Simulation summary

At the r2SCAN+rVV10 level, MnNaCl3 in R-3, #148 shows a maximum local spin moment of 4.562 μ_B and an orbital moment m_orb of the most strongly magnetic element of 0.001 μ_B.